| Formula | Case | Functional | Remark | Heaped or upright minus flat-lying energy difference [eV] |
|---|---|---|---|---|
| Pt_4 cluster on the clean TiC(100) surface | without surface reaction | r2SCAN+rVV10 | this method missed its lab check | 0.28 |
| Zn_3 cluster on the clean InP(110) surface | without surface reaction | rev-vdW-DF2 | the same calculation in r2SCAN+rVV10 missed its lab check; may include a change of the surface itself | 0.50 |
| a 5-atom Rh cluster on α-cristobalite SiO2(101) with 4.9 NH2 per nm² | unreacted with the surface | GGA-PBEsol | the same calculation in r2SCAN+rVV10 missed its lab check; may include a change of the surface itself; the surface is metastable, as it has a lower form; the flat form isn't level | -1.00 |
| Fe_2 cluster on the clean MgO(100) surface | without surface reaction | GGA-PBEsol | the same calculation in r2SCAN+rVV10 missed its lab check; the heaped form may be barely stable, or a saddle | 0.66 |
| a 4-atom Rh cluster on bare monoclinic WO3(001) | unreacted with the surface | HSE06+D3(BJ)//r2SCAN+rVV10 | the same calculation in r2SCAN+rVV10 missed its lab check; the program warned about an electronic state | -0.34 |
| cluster of 3 Ti atoms on the clean rutile TiO<sub>2</sub>(110) surface | without surface reaction | r2SCAN+rVV10 | this method missed its lab check; rests on an intact structure that is metastable against reacting with the surface; the flat form may be barely stable, or a saddle; depends on the slab's thickness | 1.93 |
| Ti6 cluster adsorbed on monolayer MoSe<sub>2</sub> | without surface reaction | rev-vdW-DF2 | the same calculation in r2SCAN+rVV10 missed its lab check; rests on an intact structure that is metastable against reacting with the surface | -1.27 |
| cluster of 6 Pd atoms on Ag(111) | without surface reaction | GGA-PBEsol | the same calculation in r2SCAN+rVV10 missed its lab check; rests on an intact structure that is metastable against reacting with the surface | 0.70 |
| Ag_2/β-Si<sub>3</sub>N<sub>4</sub>(10-10) with surface NH<sub>2</sub> and NH densities of 4.5 and 4.5 nm⁻², respectively | without surface reaction | HSE06+D3(BJ)//r2SCAN+rVV10 | the same calculation in r2SCAN+rVV10 missed its lab check; may include a change of the surface itself | 0.35 |
| Pd_6 cluster on the clean RuO<sub>2</sub>(110) surface | without surface reaction | GGA-PBEsol | the same calculation in r2SCAN+rVV10 missed its lab check; the slab's magnetism may be an artefact | -0.01 |
| Fe_4 cluster on the clean NiAl(110) surface | without surface reaction | RPBE | the same calculation in r2SCAN+rVV10 missed its lab check | 0.33 |
| Nb_5 cluster on the clean m-HfO<sub>2</sub>(-111) surface | without surface reaction | r2SCAN+rVV10 | this method missed its lab check | -0.37 |
| adsorbed Zn2 cluster on the basal plane of monolayer 1T-PtSe<sub>2</sub> | without surface reaction | GGA-PBEsol | the same calculation in r2SCAN+rVV10 missed its lab check | 0.31 |
| cluster of 2 Zn atoms on Ta(110) | without surface reaction | RPBE | the same calculation in r2SCAN+rVV10 missed its lab check | 0.83 |
| adsorbed Mg2 cluster on the basal plane of monolayer 1T-HfS<sub>2</sub> | without surface reaction | HSE06+D3(BJ)//r2SCAN+rVV10 | the same calculation in r2SCAN+rVV10 missed its lab check; the program warned about an electronic state | 0.33 |
| a 5-atom Mn cluster on bare wurtzite ZnO(10-10) | unreacted with the surface | rev-vdW-DF2 | the same calculation in r2SCAN+rVV10 missed its lab check; the flat form isn't level | 0.32 |